| crystal | system | theory | remark | energy relative to the polar form [meV per 4-atom cell] |
|---|---|---|---|---|
| an SnS-type monolayer of GeSe | in a form with the polar displacement along the diagonal, on its own relaxed lattice | r²SCAN+rVV10 | not checked against measurements; the gap closes away from the polar form, so it's sensitive to the k-mesh | 77.25 |
| monolayer SnSe in the SnS structure | unpolarized state clamped to the polar lattice, +1% equibiaxial strain | r²SCAN+rVV10 | not checked against measurements | 102.91 |
| an SnS-type monolayer of SnS | at -2% biaxial strain, in a form with no polar shift, on the polar form's lattice | HSE06 on r²SCAN+rVV10 geometries | not checked against measurements | 74.93 |
| an SnS-type monolayer of GeS | at +2% strain along the armchair axis with the other axis held, in a form with the cell's two metals shifted opposite ways, on the polar form's lattice | LDA | not checked against measurements | 112.37 |
| monolayer SnTe in the SnS structure | unpolarized state clamped to the polar lattice, +1% equibiaxial strain | GGA-PBEsol | not checked against measurements; it has no polar well | 0.04 |